Task: estimate the r²SCAN+U result for CoF4 (No. 88).
Answer: maximum local magnetic moment 2.29 μB, saturation magnetisation μ_0M_s 0.56 T and energy gain of the FM state over the most stable alternative spin configuration 5 meV per magnetic atom

Q: What does r2SCAN meta-GGA give for CrScB3 (No. 63) (treated as non-magnetic)?
A: The mass per unit volume is 4.67 g/cm³, the crystal binding energy relative to isolated atoms is 5.80 eV/atom and the N(EF) is 0.259 per eV per atom.